* CoCN2 [P63/mmc]: DFT-HSE06 calculated least direct gap 3.20 eV
* AsPSe₃ [Ima2]: DFT-HSE06 calculated least direct gap 2.19 eV, calculated band gap with spin-orbit coupling 1.91 eV
* K3Na3CdBr8 [R-3m]: DFT-HSE06 calculated least direct gap 4.62 eV, calculated band gap with spin-orbit coupling 4.55 eV
* PdAcDyTe₃ [P2₁/m]: DFT-HSE06 (remark: 4f levels left out) calculated least direct gap 0.35 eV
* YSeF [P4/nmm]: DFT-HSE06 calculated least direct gap 1.86 eV, calculated band gap with spin-orbit coupling 1.70 eV, calculated least direct gap with spin-orbit coupling 1.70 eV
* SiAsS [P1̄]: DFT-HSE06 calculated least direct gap 2.53 eV, calculated band gap with spin-orbit coupling 1.94 eV
* Ti₂Cr₃La₃Ba₂O₁₅ [Cmmm]: DFT-HSE06 calculated least direct gap 2.90 eV
* TlI₃ [R3̄m]: DFT-HSE06 calculated least direct gap 1.91 eV, calculated band gap with spin-orbit coupling 1.18 eV, calculated least direct gap with spin-orbit coupling 1.81 eV
* Ca₂GeSiN₄ [I4̄]: DFT-HSE06 calculated least direct gap 5.01 eV, calculated band gap with spin-orbit coupling 5.01 eV
* MnP₅O₁₅ [P2₁/m]: DFT-HSE06 calculated least direct gap 2.19 eV
* CrMgKF₆ [P3̄1c]: r2SCAN+U calculated least direct gap 4.23 eV
* NpLaBaO₆ [P3̄1c]: DFT-HSE06 calculated least direct gap 3.17 eV, calculated band gap with spin-orbit coupling 2.81 eV, calculated least direct gap with spin-orbit coupling 2.83 eV
* C₆H₆BrCdNO₃ [P1̄]: DFT-HSE06 calculated least direct gap 4.74 eV, calculated band gap with spin-orbit coupling 4.72 eV
* YO2 [P-1]: DFT-HSE06 calculated least direct gap 2.65 eV
* TiLiCsS₃ [Cmcm]: DFT-r2SCAN calculated least direct gap 1.46 eV
* NpLi₈O₆ [R3̄]: DFT-HSE06 calculated least direct gap 3.77 eV